Calculated properties

diamond-cubic Ge (Fd-3m), N on Ge's site next to a vacancy of Ge, at the measured lattice, charge 0, spin 1/2, about Cs symmetry, nucleus: Ge with 3 Ge at 2.47 to 2.55 Å, 3.53 Å from the atom with the most spin, mean of 2 alike
functional: DD-PBE0 on HSE06 geometries
remark: probably depends on the cell's size; sensitive to the k-mesh; the isotropic part lacks core polarization
isotropic hyperfine coupling A_iso of the ⁷³Ge nucleus: -28.5 MHz
anisotropic ⁷³Ge hyperfine coupling constant b (A∥ = a + 2b): -1.67 MHz

alpha-quartz GeO2 (P3121), vacancy of Ge next to interstitial H, charge 0, spin 1/2, about C1 symmetry, nucleus: Ge with 4 O at 1.73 to 1.78 Å, 1.78 Å from the atom with the most spin
functional: PBEsol on HSE06 geometries
remark: the isotropic part lacks core polarization
isotropic hyperfine coupling A_iso of the ⁷³Ge nucleus: 23.9 MHz
anisotropic ⁷³Ge hyperfine coupling constant b (A∥ = a + 2b): 0.29 MHz